Crystal	Space group	Theory	Bulk modulus B0 [GPa]
ScInTeS₅	P1	HSE06	17
Ni₄In₇Sn	P4̄3m	HSE06	89
Rb2KNbO4	I-42m	PBEsol	32
SrAgIn₂Ge	I4mm	PBEsol	55
Nb2Ti2CN2	Imm2	SevenNet-0 (machine-learned potential)	237
La₃FeGe	P4mm	HSE06	51
Cd3Pd3Zn2	Immm	PET-MAD-S 1.6 (machine-learned potential)	107
Lu₃ScZn₂In₂	I4mm	PET-OMAD-S (machine-learned potential)	70